First-principles data

zincblende GaAs, interstitial hydrogen (H_i), defect charge +1, point group C3v by HSE06 at r²SCAN's lattice → length of the H–As bond at the defect center in a supercell of 64 lattice sites with single-k-point sampling 1.529 Å
the gas-phase dissociative ionization e⁻ + Cr(CO)6 → Cr(CO)5 + CO⁺ + 2 e⁻ by B2GP-PLYP-D3(BJ)//ωB97X-D3(BJ) (remark: this method's mean absolute error is over its lab check's limit) → 0 K thermochemical limit for the reaction 16.08 eV
wurtzite AlN with Ca on 8.33% of the cation sites and Ti on 8.33% of the cation sites, (0001) film at +2% biaxial strain, one quasi-random Al40Ca4Ti4N48 cell by r2SCAN meta-GGA (remark: the same calculation in r2SCAN+rVV10 missed its lab check) → piezoelectric coupling coefficient k_t^2 14.5 %
α-cristobalite SiO2(101) surface with 4.9 single silanol groups per nm², surface O atom (bonded to Si, and to Si of the adsorbate; level with the adsorbate-free surface's top heavy atom) beside the adsorbed product of the step O-H* + SiH(NMe2)3 → O-SiH(NMe2)2* + HNMe2, areal coverage of 0.61 per square nanometer by PBEsol ΔSCF on r²SCAN+rVV10 geometries (remark: its lab check passed, but had no case like this; the product may have lower forms) → BE(O 1s) relative to E_vac of the surface prior to adsorption (single-line experimental calibration) 537.82 eV, O 1s core-level shift with respect to the substrate line -0.12 eV
Y2Au2Sn [P42/mnm], r2SCAN-optimized geometry by r²SCAN+SOC + Boltzmann transport with a constant relaxation time (remark: the same calculation in r2SCAN missed its lab check on Hall coefficients for a constant mean free path; so anisotropic that a polycrystal's value can lie far from the mean) → ordinary R_H at 295 K (H ∥ a, low-field limit, negative if electron-like) -4.15 ×10⁻¹⁰ m³/C, ordinary part of the weak-field Hall coefficient at 295 K for H//c (R_H < 0 if electron-like) 5.75 ×10⁻¹⁰ m³/C, ordinary ⟨R_H⟩ (295 K, B → 0, orientation average) -0.848 ×10⁻¹⁰ m³/C
β-Si3N4, phosphorus atom occupying a silicon lattice site paired with a phosphorus atom occupying a silicon lattice site (P_Si–P_Si), charge +1, spin 1/2, about C1 symmetry, nucleus: Si with 4 N at 1.72 to 1.76 Å, 3.02 Å from the atom with the most spin by DD-PBE0 on HSE06 geometries (remark: this charge is never the stable one) → integrated spin magnetization in the atom's Voronoi volume 0.008 electrons
acetylacetonate detachment step Al(C5H7O2)Cl* → AlCl* + C5H7O2* on IrAl(110) (Al/Ir-terminated), acac: acetylacetonate by RPBE//rev-vdW-DF2 (remark: DFT didn't follow the whole path) → intrinsic activation energy of the surface step, from the adsorbed reactant 1.27 eV
Ia-3 In2O3 with 9.5×10²⁰ Tl atoms/cm³ occupying 3.12% of the In positions, ordered neutral dopants, site CN = 6 (O neighbors), undoped-host lattice (r2SCAN), site sym. 2, w/o SOC by TASK on r²SCAN geometries (remark: not checked against measurements; another form is close in energy, and other methods may prefer it) → number of free carriers per dopant atom in the host bands 0.00
dissociative electron capture by gaseous NbH3 to give NbH2 + H⁻ by B2GP-PLYP-D3(BJ)//ωB97X-D3(BJ) (remark: not checked against measurements; a structure keeps a stray imaginary mode) → 0 K thermochemical limit for the reaction 2.16 eV
reaction [Ce(SO4)(H2O)7]⁺(aq) ⇌ [Ce(SO4)(OH)(H2O)6](aq) + H⁺(aq), ligand, in any protonation state: sulfate by ωB97M-V/SMD//B3LYP-D4 with no outer waters and a literature proton hydration energy (remark: this method missed its lab check; the method's mean absolute error on like measurements is 4.1 log units) → acidity constant pK_a at 25 °C 8.8, standard Gibbs free energy of reaction at 25 °C 50.1 kJ/mol
a-In–Ga–Zn–O with cation ratio In:Ga:Zn = 1:2:1, Ga atom (bonded to 4 O; to 5 O without the defect; 2.94 Å from the defect) at interstitial H (charge +1; as a hydroxyl; nearest metals Zn at 2.4 Å, In at 2.6 Å, In at 2.6 Å, Ga at 2.9 Å and Ga at 3.0 Å) by LAK on r²SCAN geometries (remark: such values missed their lab check; a learned potential made the glass) → ⁷¹Ga quadrupole coupling C_Q (eQV_zz/h) 6.0 MHz
dissociative electron ionisation of an isolated MoFCl molecule into MoF⁺, atomic chlorine and 2 outgoing electrons by B2GP-PLYP-D3(BJ)//ωB97X-D3(BJ) (remark: not checked against measurements) → 0 K thermochemical limit for the reaction 12.01 eV
interstitial H near the interface of HfO2/SiO2 on Si0.75Ge0.25(001) strained to Si, 0.5 Å into the Si0.75Ge0.25 from interface 4, the lower (001) face of Si0.75Ge0.25 against SiO2, bonded to 1 Si at charge +1, bonded to 1 Si at charge -1 by HSE06 hybrid DFT (remark: one site in one model) → M_tot (spin) for charge state +1 0.00 Bohr magnetons, minimum bond length at the H atom (H–Si bond), charge state +1 1.49 Å, IAO charge on the hydrogen atom (q = +1) -0.11 e
InGaZnO4 (amorphous, low density, 5.53 g/cm³), O atom (bonded to 2 In and 1 Zn; 3.37 Å from the defect) at an O vacancy holding one H (charge -1; as H on metal; the missing O was bonded to 1 In, 1 Ga and 2 Zn; nearest metals Zn at 1.9 Å, Ga at 1.9 Å, In at 2.3 Å, Zn at 2.4 Å and Ga at 3.5 Å) by LAK on r²SCAN geometries (remark: such values missed their lab check; a learned potential made the glass; it may ionize in a larger cell; metals trap two of the electrons, and in HSE06 such forms are almost never as stable as charge +1) → oxygen-17 quadrupolar coupling C_Q 4.65 MHz
pristine TiN(100), Cl atom (bonded to Ti of the surface) of reacted SiHCl3 (split into Cl2HSi (on Ti) and Cl (on Ti)), areal coverage of 0.86 per square nanometer by r²SCAN+rVV10 (remark: other products may be lower) → Cl(adsorbate)-Ti(surface) bond distance 2.35 Å, height above the topmost non-hydrogen atom of the adsorbate-free surface 2.4 Å
entrance-channel complex of the gas-phase MoO2Br2 + HCOOH → MoO2(HCOO)Br + HBr protolysis, total electron spin 0 by ωB97X-D3(BJ) → Mo–Br distance (bond broken in the reaction) 2.41 Å, Mayer bond order of the Mo–Br bond broken in the reaction 1.04, H–O distance (bond broken in the reaction) 0.99 Å, Mayer bond order of the H–O bond broken in the reaction 0.92, Mo–O separation for the bond created by the reaction 2.46 Å, Mayer bond order (MBO) of the Mo–O bond created during the reaction 0.23
isolated neutral Y–Re atom pair, lowest electronic state found, classical scattering, repulsive part of the potential, Y projectile on a stationary Re target, lab-frame energy by scalar-relativistic r²SCAN (remark: not checked against measurements) → S_n(E = 148 eV) 310 eV Å², S_n(E = 443 eV) 624 eV Å², S_n(E = 1477 eV) 1220 eV Å², S_n(E = 4432 eV) 2030 eV Å²
Lu5Ge3C [P63/mcm], r2SCAN-optimized geometry by r²SCAN+SOC → ballistic-limit conductance per cross-sectional area, current crossing the (0001) plane 0.406 ×10¹⁵ S/m², ballistic-limit conductance per cross-sectional area, current crossing the (10-10) plane 0.172 ×10¹⁵ S/m², ballistic-limit conductance per cross-sectional area, current crossing the (11-20) plane 0.171 ×10¹⁵ S/m², ballistic-limit conductance per cross-sectional area, current crossing the (10-11) plane 0.330 ×10¹⁵ S/m²
4H-SiC, interstitial titanium (Ti_i) by DD-RSH-CAM (remark: a lower state may be missing; less sure for a partly filled d or f shell; this method missed its lab check) → (4+/3+) transition level above the valence band 0.32 eV, (4+/3+) transition level below the conduction band 3.02 eV, (3+/2+) triple donor level above the valence band 0.85 eV, (3+/2+) triple donor level below the conduction band 2.49 eV, (2+/+) double donor level above the valence band 2.08 eV, (2+/+) double donor level below the conduction band 1.26 eV
pristine Ru(0001), (dimethylamino)dimethyl(3,3,3-trifluoropropyl)silane adsorbed, 1.01 nm² of surface per supercell by r²SCAN+rVV10 → closest N···Ru contact, N of the molecule to Ru of the surface 2.35 Å, maximum adsorption-induced Si–N bond stretching in the molecule 5 %, net molecular charge in the adsorbed state (Bader partitioning) -0.02 e
anatase TiO2 [I41/amd], platinum atom occupying a titanium lattice site (Pt_Ti) by r2SCAN meta-GGA → nearest-neighbour distance d_NN of Pt (neighbour: O), charge +1 1.94 Å, Pt displacement from the ideal lattice site, charge state +1 0.01 Å, nearest-neighbour distance d_NN of Pt (neighbour: O), charge -2 1.92 Å, Pt displacement from the ideal lattice site, charge state -2 0.80 Å
ferroelectric orthorhombic phase of HfO2 with 25% Zr on cation sites, the dopants filling neighbouring cation layers perpendicular to [010] one after another, stress-free Hf24Zr8O64 supercell, uniform polarization switching with interchange of the polar and nonpolar layers by r²SCAN+rVV10 (remark: this method missed its lab check; another path to the same state is lower; real films switch at far lower fields) → theoretical intrinsic coercivity from the steepest slope of the polarization-reversal path, forward 17.5 MV/cm, ideal coercive field from the steepest point of the switching energy profile, backward 17.5 MV/cm
perovskite YAlO3, stress-free, space group Pnma, pseudocubic axes a ≤ b ≤ c by DFT (PBEsol) → unit cell parameter a 3.683 Å, b-axis length 3.711 Å, lattice constant c 3.711 Å, formula unit volume V_fu 50.68 Å3
gas-phase dissociative electron attachment e⁻ + Ta(NtBu)(NEt2) → Ta(NEt2)⁻ + NtBu by PBE0-D3(BJ)//ωB97X-D3(BJ) (remark: not checked against measurements) → 0 K thermochemical limit for the reaction 5.57 eV
monoclinic ZrO2, interstitial nitrogen (N_i), charge +2, spin 1/2, about C1 symmetry, nucleus: Zr with 7 O at 2.02 to 2.26 Å and 1 N at 2.61 Å, 2.61 Å from the atom with the most spin by PBEsol on HSE06 geometries (remark: the isotropic part is numerically unsure by about 3 MHz; the isotropic part lacks core polarization) → a_iso(⁹¹Zr) -12.0 MHz
FeSi-type RuSi, interstitial tantalum (Ta_i), dopant-favourable growth limit, μ_Ta − μ_Ta(elemental) = -0.8 eV by r²SCAN with HSE06 band edges (remark: an unsure finite-size correction; a lower state may be missing; the guest may have taken a host atom's site; not checked against measurements) → E_f(q = +1, E_F = E_VBM) 6.00 eV, E_f(q = 0, E_F = E_VBM) 6.66 eV
pristine Cu(111), full inhibitor layer of ethanethiol (bound by EtSH → C2H5S* + ½ H2), grafting density 6.1 molecules/nm², 1.48 nm² simulation cell by RPBE//r²SCAN+rVV10 (remark: r2SCAN+rVV10 missed its lab check on layers' densities and losses) → mean energy of reaction per molecule -0.12 eV, reaction energy of re-inserting the least stable molecule into the layer 0.12 eV
initially clean amorphous HfO2 after adsorption of 15.1 HF/nm², reaction HF(g) → HF(surface, split or whole), periodic surface cell, 1.20 nm² in area by HSE06//r²SCAN+rVV10 (remark: not checked against measurements; a rebuilt layer, which a real surface needn't reach; one patch of a glass that a learned potential made) → mean differential reaction energy over the range from zero to this coverage -1.16 eV, mean energy of reaction for raising the coverage from 10.0 per nm² to this value -0.83 eV
atomic H adsorbed on Mo(321) precovered with 7.2 C per nm², 1.11 nm² cell by rev-vdW-DF2 (remark: this method missed its lab check on clean surfaces; the surface itself rearranges) → formation energy referenced to gas-phase H2 -0.62 eV, E_ads − E_ads(clean surface), positive if weaker 0.15 eV
the gas-phase dissociation Ru(PhEt)(chd)⁺ → Ru(PhEt)⁺ + chd, PhEt: ethylbenzene, chd: 1,3-cyclohexadiene by ωB97M-V//ωB97X-D3(BJ) (remark: not checked against measurements) → dissociation energy at 0 K 3.37 eV
gas-phase reaction Pt(PF3)4 → Pt(PF3)3 + PF3 by RPBE//PBE0-D3(BJ) (remark: not checked against measurements) → heat of reaction, ΔH, at 298 K 53.7 kJ/mol
fcc Ir Σ9 (221)[1-10] symmetrical tilt grain boundary containing Si, interstitial solute, areal density 1.13 nm⁻² by LAK + Landauer transport (remark: the same calculation in r2SCAN missed its lab check on pure metals' clean boundaries; may not be converged) → additional specific resistance due to the solute 0.036 fΩ m², specific resistance 0.710 fΩ m², average reflection probability R 57.8 %, Landauer conductance per unit area 0.8135 ×10¹⁵ S/m²